{"formula": "LaHfCo10", "sg": "Pmmm", "xc": "r²SCAN+SOC", "orbital contribution to the La magnetic moment with spins oriented along the a axis [μB]": -0.021, "orbital contribution to the Hf magnetic moment with spins oriented along the a axis [μB]": -0.040, "orbital moment μL of La for b-axis magnetisation [μB]": -0.021, "orbital moment μL of Hf for b-axis magnetisation [μB]": -0.038}
{"formula": "AuSb2H4F16", "sg": "P-1", "case": "197Au Mössbauer spectroscopy", "xc": "r²SCAN+rVV10", "Au Mössbauer ΔEQ [mm/s]": -2.56, "gold electric field gradient (Vzz) [×10²¹ V/m²]": -24.0, "asymmetry parameter η of the Au EFG tensor": 0.17}